When WPd4Ag (Pmmm) is calculated with r2SCAN meta-GGA, the V/N is 15 A^3/atom.